Computed values

Crystal	System	Theory	Remark	Tilt of the tails from the surface normal [degrees]
bare (101) surface of anatase TiO₂	ordered monolayer of the carboxylic acid C7H5F9O2 (R-COOH → RCOO* + H*, R = 1H,1H,2H,2H-perfluorohexyl, H* on a surface anion), 2.58 × 10¹⁴ molecules/cm², 1 per cell	rev-vdW-DF2	this kind of calculation missed its lab check; such tilts were far too large	56